ThZnSi (P63/mmc) by r²SCAN -> electrical resistivity due to phonon scattering at 300 K in the direction of highest conductivity, calculated with r²SCAN 17.35 micro-ohm cm, ratio of the largest to the smallest principal resistivity calculated with r2SCAN 1.39, phonon-limited resistivity at 77 K from the Ziman formula (r2SCAN) 3.16 micro-ohm cm, temperature coefficient of the phonon-limited resistivity at 300 K in r2SCAN 0.36 % per K, r2SCAN Drude scattering time τ at 300 K 30.5 fs, r2SCAN plasma frequency 2.90 eV